Computed values

(10-10) Pb3SeTe2 surface (P-3m1, trigonal), slab thickness = 15.8 Å / HSE06@PBE / calculated band gap: 1.06 eV